Calculated properties

1. Sr₂PbN₂ (No. 135): r2SCAN meta-GGA crystal density 6.54 g/cm³, ΔE vs. competing phases 132 meV/atom, cohesion energy 3.75 eV per atom